Simulation summary

- Ga4B3P7 in Cm: LDA theoretical E_g 0.56 eV
- Hf2ZrO6 in P-3m1: GW (G₀W₀@PBE) theoretical E_g 5.12 eV
- potassium strontium vanadate (KSrVO4) in Pnma: PBE theoretical E_g 3.75 eV
- InAlPCl in R3m, cell parameters taken from AuAlPCl: r²SCAN+D3(BJ) theoretical E_g 0.00 eV
- kesterite CZTSe in I-4, biaxially strained by +1.5% in the (001) plane: PBEsol theoretical E_g 0.00 eV [observed: unstrained Cu2ZnSnSe4 (I-4): band gap 1.0 eV (direct)]
- FePd2Pt in Fmmm, magnetic ordering: ferromagnetic: PBE theoretical E_g 0.00 eV
- lime (calcium oxide): r²SCANh+D4+SOC theoretical E_g 5.07 eV [observed: band gap 7.0 eV (NaCl type, approximate value)]
- Sn6S5Se in P2/m: PBEsol theoretical E_g 0.00 eV